MgIn2TiO6 [R3]
functional: r²SCAN
elastic stiffness constant C15: 2.3 GPa

KNiH9C2O10 [P-1]
functional: r2SCAN+U
elastic stiffness constant C24: 22.8 GPa
elastic stiffness constant C25: 6.8 GPa
elastic stiffness constant C26: 6.2 GPa
elastic stiffness constant C34: 18.1 GPa
elastic stiffness constant C35: 8.7 GPa
elastic stiffness constant C36: 6.5 GPa

MgRhGe [Pnma]
functional: r²SCAN
elastic stiffness constant C11: 180 GPa
elastic stiffness constant C12: 62.8 GPa
elastic stiffness constant C13: 87.9 GPa
elastic stiffness constant C22: 208 GPa
elastic stiffness constant C23: 119 GPa
elastic stiffness constant C33: 214 GPa

MnNi12Si3 [P4/mmm]
functional: r²SCAN
elastic stiffness constant C11: 326 GPa
elastic stiffness constant C12: 168 GPa
elastic stiffness constant C13: 173 GPa
elastic stiffness constant C33: 322 GPa
elastic stiffness constant C44: 145 GPa
elastic stiffness constant C66: 140 GPa